- GeSe2 (I-42d, No. 122): GW (G₀W₀@r2SCAN) median energy of the optical transitions 6.033 eV